First-principles data

Formula & Space group & Functional & Calculated band gap with spin-orbit coupling [eV] \\
\hline
Sn2Se3 & R-3m & HSE06 hybrid DFT & 0.00 \\
TlAuBr$_{3}$ & Cmc2$_{1}$ & HSE06 hybrid DFT & 0.00 \\
Ba$_{2}$YPtO$_{6}$ & Fm$\bar{3}$m & r2SCAN meta-GGA & 0.00 \\
V$_{2}$Pd$_{6}$Au & C2/m & r2SCAN meta-GGA & 0.00 \\
Sb$_{8}$Se$_{9}$ & R$\bar{3}$m & HSE06 hybrid DFT & 0.00 \\
La$_{2}$Ir$_{3}$GaAl$_{4}$ & P$\bar{4}$m2 & r2SCAN meta-GGA & 0.00 \\
Pd15ZnBi4 & P4/mmm & r2SCAN meta-GGA & 0.00 \\
Cs$_{4}$AuSe & I4$_{1}$/amd & HSE06 hybrid DFT & 0.00 \\
Cr$_{2}$TiTe$_{4}$ & Cm & r2SCAN meta-GGA & 0.00 \\
TaPt$_{9}$Cu$_{2}$ & P4/mmm & r2SCAN meta-GGA & 0.00 \\
La$_{3}$Pt$_{3}$Ga & C2/m & r2SCAN meta-GGA & 0.00 \\
SrGaTeO5 & C2/c & HSE06 hybrid DFT & 0.00 \\